Calculated properties

fluorinated wurtzite ZnO(10-10), with 11.9 F per nm², ligand transfer F* + SiCl3(CH3) → Cl* + SiFCl2(CH3), which hands Cl to a top Zn atom (originally bonded to 4 F and 1 O), 1.34 nm² cell | r²SCAN+rVV10 (remark: this method missed its lab check on barriers; a more strongly bound state lies off this path; the surface is metastable, as it has a lower form) | maximum energy climb along the path through desorption, from any state to a later one 0.54 eV